DFT results

At the r²SCAN level, the recoil ejection of H3O from the surface of amorphous HfO2 with 6.7 OH per nm², then modified (added HCl: 6.7 per nm²) (kick along the outward normal to the group H3O as a whole, which has no covalent bonds to the surface and whose O lies 0.41 Å below the highest atom, 1.19 nm² cell at 0 K) (remark: not checked against measurements; it's an ion on the surface but leaves neutral, so this includes moving an electron; a learned potential made the glass) shows an energy to remove a neutral H$_{3}$O fragment to infinity without any relaxation of 6.70 eV.

At the PBEsol on r2SCAN geometries level, the recoil ejection of GaH from the surface of GaN(0001), with H on three in four of the top Ga atoms (kick along the outward normal to the group GaH as a whole, which has 3 Ga-N bonds to the surface and whose Ga lies 1.55 Å below the highest atom, 1.05 nm² cell at 0 K) (remark: not checked against measurements) shows an energy to remove a neutral GaH fragment to infinity without any relaxation of 7.75 eV.